Formula & Symmetry & System & Method & Remark & Result \\
\hline
LaNi & Cmcm, orthorhombic & r2SCAN-optimized geometry with lattice parameters a < c < b & r2SCAN + Boltzmann transport with a constant relaxation time & this method missed its lab check on Hall coefficients for a constant mean free path; so anisotropic that a polycrystal's value can lie far from the mean & low-field Hall coefficient R$_{0}$ for H ∥ a at T = 295 K -2.10 ×10⁻¹⁰ m³/C; ordinary Hall coefficient for B ∥ b and ω$_{cτ}$ ≪ 1 at 295 K (R$_{H}$ < 0 for electrons) 0.008 ×10⁻¹⁰ m³/C; weak-field ordinary Hall constant at 295 K for a c-axis field (positive if hole-like) -0.939 ×10⁻¹⁰ m³/C; 295 K ordinary Hall coeff. (low field, avg. over directions, − for electrons, + for holes) -1.01 ×10⁻¹⁰ m³/C \\
L12 ZrIr$_{3}$ & Pm$\bar{3}$m, cubic & crystal structure from r2SCAN & r2SCAN + Boltzmann transport with a constant relaxation time & this method missed its lab check on Hall coefficients for a constant mean free path & ordinary R$_{H}$ at 295 K (low-field limit, negative if electron-like) 2.28 ×10⁻¹⁰ m³/C \\